Calculated properties

CaY2 [I4/mmm] was studied in r2SCAN, where its Fermi-level DOS projected onto Ca 3d orbitals (per eV per Ca atom) equals 0.43 and its Fermi-level DOS projected onto Y 4d orbitals (per eV per Y atom) equals 1.00. Within r2SCAN, tetragonal VFeAl [I4mm] is found to have a Fermi-level DOS projected onto V 3d orbitals (per eV per V atom) of 1.15, a Fermi-level DOS projected onto Fe 3d orbitals (per eV per Fe atom) of 0.66 and a Fermi-level DOS projected onto Al 3p orbitals (per eV per Al atom) of 0.15. triclinic Pt4Ag2Au5 [P-1] was studied in r2SCAN, where its Fermi-level DOS projected onto Pt 5d orbitals (per eV per Pt atom) equals 0.58, its Fermi-level DOS projected onto Ag 4d orbitals (per eV per Ag atom) equals 0.050 and its Fermi-level DOS projected onto Au 5d orbitals (per eV per Au atom) equals 0.099. Within r2SCAN, orthorhombic CuScZrSe4 [Imma] is found to have a Fermi-level DOS projected onto Cu 3d orbitals (per eV per Cu atom) of 0.025, a Fermi-level DOS projected onto Sc 3d orbitals (per eV per Sc atom) of 0.005, a Fermi-level DOS projected onto Zr 4d orbitals (per eV per Zr atom) of 0.013 and a Fermi-level DOS projected onto Se 4p orbitals (per eV per Se atom) of 0.014. trigonal CaMg3Al8 [P3m1] was studied in r2SCAN, where its Fermi-level DOS projected onto Ca 3d orbitals (per eV per Ca atom) equals 0.39 and its Fermi-level DOS projected onto Al 3p orbitals (per eV per Al atom) equals 0.31. Within r2SCAN, NiRhZnGe [I-4m2] is found to have a Fermi-level DOS projected onto Ni 3d orbitals (per eV per Ni atom) of 0.44, a Fermi-level DOS projected onto Rh 4d orbitals (per eV per Rh atom) of 0.40, a Fermi-level DOS projected onto Zn 3d orbitals (per eV per Zn atom) of 0.011, a Fermi-level DOS projected onto Ge 4s orbitals (per eV per Ge atom) of 0.079 and a Fermi-level DOS projected onto Ge 4p orbitals (per eV per Ge atom) of 0.29. hexagonal La5AgBi3 [P63/mcm] was studied in r2SCAN+rVV10, where its Fermi-level DOS projected onto La 5d orbitals (per eV per La atom) equals 1.33, its Fermi-level DOS projected onto La 4f orbitals (per eV per La atom) equals 0.11, its Fermi-level DOS projected onto Ag 4d orbitals (per eV per Ag atom) equals 0.032, its Fermi-level DOS projected onto Bi 6s orbitals (per eV per Bi atom) equals 0.012 and its Fermi-level DOS projected onto Bi 6p orbitals (per eV per Bi atom) equals 0.097. rhombohedral SrHf4Se8 [R-3m] was studied in r2SCAN+rVV10, where its Fermi-level DOS projected onto Sr 4d orbitals (per eV per Sr atom) equals 0.15, its Fermi-level DOS projected onto Hf 5d orbitals (per eV per Hf atom) equals 0.76 and its Fermi-level DOS projected onto Se 4p orbitals (per eV per Se atom) equals 0.085. Within r2SCAN, monoclinic La3Co4Sn4 [C2/m] is found to have a Fermi-level DOS projected onto La 5d orbitals (per eV per La atom) of 0.56, a Fermi-level DOS projected onto La 4f orbitals (per eV per La atom) of 0.077, a Fermi-level DOS projected onto Co 3d orbitals (per eV per Co atom) of 0.55, a Fermi-level DOS projected onto Sn 5s orbitals (per eV per Sn atom) of 0.014 and a Fermi-level DOS projected onto Sn 5p orbitals (per eV per Sn atom) of 0.24. trigonal Pd25Ge9 [P-3] was studied in r2SCAN, where its Fermi-level DOS projected onto Pd 4d orbitals (per eV per Pd atom) equals 0.29, its Fermi-level DOS projected onto Ge 4s orbitals (per eV per Ge atom) equals 0.071 and its Fermi-level DOS projected onto Ge 4p orbitals (per eV per Ge atom) equals 0.40. NiAs-type MoN [P63/mmc] was studied in r2SCAN, where its Fermi-level DOS projected onto Mo 4d orbitals (per eV per Mo atom) equals 0.70 and its Fermi-level DOS projected onto N 2p orbitals (per eV per N atom) equals 0.16. rhombohedral Cs3ThU3Se8 [R-3m] was studied in r2SCAN+rVV10, where its Fermi-level DOS projected onto Th 6d orbitals (per eV per Th atom) equals 0.023, its Fermi-level DOS projected onto Th 5f orbitals (per eV per Th atom) equals 0.005, its Fermi-level DOS projected onto U 6d orbitals (per eV per U atom) equals 0.020, its Fermi-level DOS projected onto U 5f orbitals (per eV per U atom) equals 0.15 and its Fermi-level DOS projected onto Se 4p orbitals (per eV per Se atom) equals 0.007. Within r2SCAN, orthorhombic Sr3Co2Sn7 [Cmmm] is found to have a Fermi-level DOS projected onto Sr 4d orbitals (per eV per Sr atom) of 0.29, a Fermi-level DOS projected onto Co 3d orbitals (per eV per Co atom) of 1.04, a Fermi-level DOS projected onto Sn 5s orbitals (per eV per Sn atom) of 0.072 and a Fermi-level DOS projected onto Sn 5p orbitals (per eV per Sn atom) of 0.39. Within r2SCAN, trigonal MgNi2In2 [P-3m1] is found to have a Fermi-level DOS projected onto Ni 3d orbitals (per eV per Ni atom) of 0.49, a Fermi-level DOS projected onto In 5s orbitals (per eV per In atom) of 0.055 and a Fermi-level DOS projected onto In 5p orbitals (per eV per In atom) of 0.36. Within r2SCAN, Sc5Pt2As [I4/mcm] is found to have a Fermi-level DOS projected onto Sc 3d orbitals (per eV per Sc atom) of 0.78, a Fermi-level DOS projected onto Pt 5d orbitals (per eV per Pt atom) of 0.13, a Fermi-level DOS projected onto As 4s orbitals (per eV per As atom) of 0.014 and a Fermi-level DOS projected onto As 4p orbitals (per eV per As atom) of 0.085. Within r2SCAN, tetragonal Mg5Au4Zn4 [I4/m] is found to have a Fermi-level DOS projected onto Au 5d orbitals (per eV per Au atom) of 0.037 and a Fermi-level DOS projected onto Zn 3d orbitals (per eV per Zn atom) of 0.005. Within r2SCAN, tetragonal Ca2Zn4Ga3Al [P-4m2] is found to have a Fermi-level DOS projected onto Ca 3d orbitals (per eV per Ca atom) of 0.34, a Fermi-level DOS projected onto Zn 3d orbitals (per eV per Zn atom) of 0.014, a Fermi-level DOS projected onto Ga 4s orbitals (per eV per Ga atom) of 0.033, a Fermi-level DOS projected onto Ga 4p orbitals (per eV per Ga atom) of 0.54 and a Fermi-level DOS projected onto Al 3p orbitals (per eV per Al atom) of 0.35. Pt5AlP [P4/mmm] was studied in r2SCAN, where its Fermi-level DOS projected onto Pt 5d orbitals (per eV per Pt atom) equals 0.12, its Fermi-level DOS projected onto Al 3p orbitals (per eV per Al atom) equals 0.085 and its Fermi-level DOS projected onto P 3p orbitals (per eV per P atom) equals 0.067. Within r2SCAN, trigonal Co3Be2Ge [P-3m1] is found to have a Fermi-level DOS projected onto Co 3d orbitals (per eV per Co atom) of 0.41, a Fermi-level DOS projected onto Ge 4s orbitals (per eV per Ge atom) of 0.009 and a Fermi-level DOS projected onto Ge 4p orbitals (per eV per Ge atom) of 0.071. orthorhombic YbY2RhPd2Pb3 [Amm2] was studied in r2SCAN, where its Fermi-level DOS projected onto Yb 5d orbitals (per eV per Yb atom) equals 0.52, its Fermi-level DOS projected onto Yb 4f orbitals (per eV per Yb atom) equals 3.47, its Fermi-level DOS projected onto Y 4d orbitals (per eV per Y atom) equals 0.69, its Fermi-level DOS projected onto Rh 4d orbitals (per eV per Rh atom) equals 0.35, its Fermi-level DOS projected onto Pd 4d orbitals (per eV per Pd atom) equals 0.13 and its Fermi-level DOS projected onto Pb 6s orbitals (per eV per Pb atom) equals 0.015. Mg4In2Sn3 [P-1] was studied in r2SCAN, where its Fermi-level DOS projected onto In 5s orbitals (per eV per In atom) equals 0.12, its Fermi-level DOS projected onto In 5p orbitals (per eV per In atom) equals 0.39, its Fermi-level DOS projected onto Sn 5s orbitals (per eV per Sn atom) equals 0.072 and its Fermi-level DOS projected onto Sn 5p orbitals (per eV per Sn atom) equals 0.47. Within r2SCAN, monoclinic Ba3Au3In [C2/m] is found to have a Fermi-level DOS projected onto Ba 5d orbitals (per eV per Ba atom) of 0.71, a Fermi-level DOS projected onto Au 5d orbitals (per eV per Au atom) of 0.052, a Fermi-level DOS projected onto In 5s orbitals (per eV per In atom) of 0.053 and a Fermi-level DOS projected onto In 5p orbitals (per eV per In atom) of 0.84. Within r2SCAN, rhombohedral Mg3Rh2Sn2 [R-3m] is found to have a Fermi-level DOS projected onto Rh 4d orbitals (per eV per Rh atom) of 0.39, a Fermi-level DOS projected onto Sn 5s orbitals (per eV per Sn atom) of 0.044 and a Fermi-level DOS projected onto Sn 5p orbitals (per eV per Sn atom) of 0.49. La11Ni4Ag9 [Cmmm] was studied in r2SCAN, where its Fermi-level DOS projected onto La 5d orbitals (per eV per La atom) equals 1.17, its Fermi-level DOS projected onto La 4f orbitals (per eV per La atom) equals 0.12, its Fermi-level DOS projected onto Ni 3d orbitals (per eV per Ni atom) equals 0.30 and its Fermi-level DOS projected onto Ag 4d orbitals (per eV per Ag atom) equals 0.063.